Calculated properties

Q: What does r2SCAN+rVV10 give for wurtz-stannite CdAg2SiS4?
A: The mass per unit volume is 4.60 g/cm3, the decomposition energy (negative if stable) is -7 meV per atom and the cohesive energy is 3.66 eV atom⁻¹.